Simulation summary

Calculations on Sc2FeRu3C2P2 (Cm) with DFT-r2SCAN yield a shortest distance from Sc to its first shell of neighbours of 2.459 Å and a longest distance from Sc to its first shell of neighbours of 2.542 Å.
With DFT-HSE06, we obtain for Ga2ScAl3N4P2 (Cm) a shortest distance from Sc to its first shell of neighbours of 2.065 Å and a longest distance from Sc to its first shell of neighbours of 2.137 Å.